- Rb2CeNp2S6 (space group C2/m): r2SCAN+rVV10 mh* (∥ b) 5.1 mₑ, mh* (∥ a) 5.2 mₑ
- Na3Sr2PaSe6 (space group C2/m): r2SCAN+rVV10 effective mass of holes at 9° to the bc-plane normal 1.3 mₑ, mh* (∥ b) 1.6 mₑ, hole mass 9° off the c-axis 2.2 mₑ
- MgMn₂P₂O₈F₂ (space group P1): r2SCAN+U mh* (19° from b*) 2.4 mₑ, mh* at 11° from [101] 9.3 mₑ, mh* at 8° from [1−1−1] 16 mₑ
- ZnBa₂O₃ (space group C2/c): DFT (r2SCAN) mh* (∥ a) 1.2 mₑ, effective hole mass along the ab-plane normal 19 mₑ, mh* (∥ b) 36 mₑ
- Ag₂K₃CsP₂ (space group Pm): r2SCAN+rVV10 mh* (∥ b) 4.5 mₑ, effective mass of holes at 15° to the bc-plane normal 5.2 mₑ, hole mass 15° off the c-axis 8.4 mₑ
- Mo₂O₁₁P₂ (space group P2₁/m): DFT (r2SCAN) mh* (∥ b) 1.5 mₑ, mh* at 2° from [101] 6.6 mₑ, mh* at 13° from [10−1] 36 mₑ
- Li2B6O9F2 (space group Cc): DFT (r2SCAN) mh* at 3° from [10−1] 3.2 mₑ, effective mass of holes at 29° to the bc-plane normal 22 mₑ
- RbZrS2F (space group P21/m): r2SCAN+rVV10 mh* (∥ b) 0.25 mₑ, c-axis hole effective mass 5.3 mₑ
- Ni₃Nb₂S₈ (space group Pbam): DFT (r2SCAN) c-axis hole effective mass 2.6 mₑ, mh* (∥ a) 2.7 mₑ, mh* (∥ b) 2.8 mₑ
- TiK₂SeS₂ (space group Cmcm): r2SCAN+rVV10 c-axis hole effective mass 0.45 mₑ, mh* (∥ b) 0.61 mₑ, mh* (∥ a) 10 mₑ
- FrCmCl₄ (space group P-1): r2SCAN+rVV10 mh* at 8° from [110] 3.6 mₑ, mh* at 8° from [1−10] 7.8 mₑ, valence-band hole effective mass at an angle of 8° to the reciprocal axis c* 20 mₑ
- AgLaOSe (space group P4/nmm): DFT (r2SCAN) hole effective mass in the ab plane 0.56 mₑ, c-axis hole effective mass 1.4 mₑ
- K4MnAs2S8 (space group P2/c): r2SCAN+rVV10 effective mass of holes at 24° to the bc-plane normal 23 mₑ
- PbCs₃Ge₂Br₉ (space group P-3m1): r2SCAN+rVV10 hole effective mass in the ab plane 0.099 mₑ, c-axis hole effective mass 0.10 mₑ
- monoclinic Li₃BN₂: DFT (r2SCAN) hole mass 3° off the c-axis 1.6 mₑ, effective mass of holes at 3° to the bc-plane normal 2.0 mₑ, mh* (∥ b) 9.8 mₑ
- Rb2GeSe3 (space group C2/m): r2SCAN+rVV10 mh* (∥ b) 1.2 mₑ, valence-band hole effective mass at an angle of 2° to the reciprocal axis c* 2.0 mₑ, hole effective mass at 2° from the a axis 4.7 mₑ
- TiCsCl₅ (space group Imm2): r2SCAN+rVV10 mh* (∥ a) 2.1 mₑ, mh* (∥ b) 4.5 mₑ, c-axis hole effective mass 11 mₑ
- AmBa₂SbO₆ (space group R-3): DFT (r2SCAN) hole effective mass in the ab plane 2.9 mₑ, c-axis hole effective mass 4.0 mₑ
- C₁₁H₈FNO (space group P-1): r2SCAN+rVV10 mh* (∥ a) 1.4 mₑ, mh* (12° from b) 41 mₑ
- Cr₃Sr₅O₁₂F (space group P6₃): r2SCAN+U hole effective mass in the ab plane 32 mₑ, c-axis hole effective mass 41 mₑ
- C₁₅H₁₇F₂NO₂ (space group P2₁): r2SCAN+rVV10 mh* (∥ b) 3.5 mₑ, mh* at 2° from [10−1] 30 mₑ
- C6H9N3O2 (space group P21): r2SCAN+rVV10 mh* (∥ a) 2.5 mₑ, mh* (∥ b) 2.6 mₑ
- ScRbHBP₂O₉ (space group P-1): DFT (r2SCAN) hole effective mass at 4° from the a axis 5.0 mₑ, mh* at 5° from [01−1] 7.0 mₑ, mh* at 9° from [011] 48 mₑ
- CrCdRbBr₆ (space group P312): r2SCAN+U+rVV10 hole effective mass in the ab plane 4.7 mₑ, c-axis hole effective mass 33 mₑ
- PaO(AsO4) (space group C2/c): DFT (r2SCAN) c-axis hole effective mass 0.81 mₑ, effective mass of holes normal to the (100) plane 13 mₑ
- Na₃SmMn₃O₁₅As₃ (space group P6₃/m): r2SCAN+U hole effective mass in the ab plane 23 mₑ, c-axis hole effective mass 2.2 mₑ
- InRbCsBr₃ (space group Cmmm): r2SCAN+rVV10 mh* (∥ a) 0.18 mₑ, c-axis hole effective mass 4.8 mₑ
- LaF₃ (space group P6₃cm): DFT (r2SCAN) hole effective mass in the ab plane 9.3 mₑ, c-axis hole effective mass 1.0 mₑ
- InAgRb₂As₂ (space group Ibam): r2SCAN+rVV10 mh* (∥ a) 0.43 mₑ, c-axis hole effective mass 0.52 mₑ, mh* (∥ b) 12 mₑ
- GePSe (space group Pnna): r2SCAN+rVV10 c-axis hole effective mass 0.79 mₑ, mh* (∥ b) 0.91 mₑ, mh* (∥ a) 0.91 mₑ
- MnRb₂Cl₂F₂ (space group I4/mmm): r2SCAN+U hole effective mass in the ab plane 15 mₑ, c-axis hole effective mass 5.5 mₑ
- TcRb₂BrCl₅ (space group I4mm): r2SCAN+rVV10 hole effective mass in the ab plane 1.8 mₑ, c-axis hole effective mass 50 mₑ